Simulation summary

Formula; Space group; System; experiment; Functional; Result
ordered In0.75Ga0.25P; Pmm2, no. 25; -1.5% biaxial strain in the (001) plane; -; DFT-PBEsol; "lattice constant a 4.012 angstrom; unit cell dimension b 8.041 angstrom; c-axis length 5.857 angstrom; density 4.728 g/cm3; mean distance to the closest neighbouring atom 2.440 angstrom; shortest In nearest-neighbour distance 2.516 angstrom"
MnS2; Pnnm, no. 58; -0.75% uniaxial strain along [100]; unstrained MnS2 (hauerite, Pa-3): density = 3.46 g/cm³ (specific gravity); DFT-PBEsol; "lattice constant a 4.591 angstrom; unit cell dimension b 5.483 angstrom; c-axis length 3.198 angstrom; density 4.911 g/cm3; mean distance to the closest neighbouring atom 2.206 angstrom; shortest S nearest-neighbour distance 2.205 angstrom"
FeSrOS; Pmmm, no. 47; -; -; DFT-PBE; "lattice constant a 3.960 angstrom; unit cell dimension b 4.118 angstrom; c-axis length 4.598 angstrom; density 4.241 g/cm3; mean distance to the closest neighbouring atom 2.279 angstrom"
FePtK3O4; Cmcm, no. 63; -; -; PBE+U; "lattice constant a 6.310 angstrom; unit cell dimension b 9.501 angstrom; c-axis length 11.17 angstrom"